monoclinic YRhPt (space group C2/m, monoclinic), substitutional Ag on the Rh site (AgRh), on 1 of 12 sublattice sites / HSE06 / D(E) averaged from about 0.4 eV below to about 0.4 eV above EF: 0.601 states/eV per atom
tetragonal ZrIn2Al (space group I4/mmm, tetragonal) / TM / D(E) averaged from about 0.4 eV below to about 0.4 eV above EF: 0.348 states/eV per atom
rhombohedral ZrTiV2N4 (space group R3m, rhombohedral), substitutional Ni on the vanadium site (Ni_V) (site 1 of 4), x_Ni = 25% / MGGAC (remark: doubtful: the cells may be in different spin or electronic states, so their differences needn't come from the stated change) / D(E) averaged from about 0.4 eV below to about 0.4 eV above EF: 0.526 states/eV per atom / total spin magnetic moment of the cell: 6.28 μ_B
L12 Pt3Sn, substitutional Zn on the Sn site (ZnSn), x_Zn = 11.1% / PBEsol / D(E) averaged from about 0.4 eV below to about 0.4 eV above EF: 0.399 states/eV per atom
trigonal ordered W0.75Mo0.25Mn2 (space group P3m1, trigonal), neutral W on the Mn site (WMn) (site 4 of 4), periodic cell with 36 atoms / PBEsol / D(E) averaged from about 0.4 eV below to about 0.4 eV above EF: 1.223 states/eV per atom
tetragonal SrMg6Al2 (space group P4/mmm, tetragonal), neutral missing Mg atom (VMg) (site 1 of 3), periodic cell with 72 atoms / OFR2 / D(E) averaged from about 0.4 eV below to about 0.4 eV above EF: 0.450 states/eV per atom
orthorhombic Ti12InSn3 (space group Pmmm, orthorhombic), neutral missing Ti atom (VTi) (site 1 of 5), periodic cell with 32 atoms / HSE06 / D(E) averaged from about 0.4 eV below to about 0.4 eV above EF: 1.005 states/eV per atom
Ni3RhAg2Cu6 (space group I4mm) / r2SCAN / D(E) averaged from about 0.4 eV below to about 0.4 eV above EF: 0.851 states/eV per atom / spin polarization around the Fermi energy: -45.97 % / maximum spin magnetic moment on a single atom: 0.711 μ_B / mixing enthalpy with respect to P4/mmm Rh2AgCu3 and P4/mmm Ni2AgCu3: 1.686 meV per atom
hexagonal Zr5In (space group P-62m, hexagonal), substitutional Hf on the Zr site (HfZr) (next to 2 In and 10 Zr), on 1 of 30 sublattice sites / r2SCAN / D(E) averaged from about 0.4 eV below to about 0.4 eV above EF: 0.903 states/eV per atom
CrB-type ScSi (space group Cmcm) / rev-vdW-DF2 / D(E) averaged from about 0.4 eV below to about 0.4 eV above EF: 0.543 states/eV per atom
monoclinic Ba8Pt3Pd2 (space group C2/m, monoclinic), neutral Pd on the Pt site (PdPt) (site 2 of 2), periodic cell with 26 atoms / HSE06 / D(E) averaged from about 0.4 eV below to about 0.4 eV above EF: 0.448 states/eV per atom
tetragonal calcium nickel nitride (CaNiN) (space group P42/mmc, tetragonal), substitutional Pd on the Ni site (PdNi), x_Pd = 12.5% / TM / D(E) averaged from about 0.4 eV below to about 0.4 eV above EF: 0.489 states/eV per atom